Simulation summary

- (0 0 1) orthorhombic sodium trifluorocuprate surface (space group Pnma), 10.7 Å thick: PBEsol (remark: doubtful) E_vac − EF 6.1 eV
- (10-10) hexagonal CrRu2 surface (space group P6_3/mmc), 3.6 Å thick: r2SCAN E_vac − EF 4.2 eV
- (0 0 1) tetragonal PdAg2 surface (space group I4/mmm), 11.8 Å thick: PBEsol E_vac − EF 4.5 eV
- (1 1 0) tetragonal nickel monoselenide surface (space group P4_2/mnm), 9.1 Å thick: PBEsol E_vac − EF 4.8 eV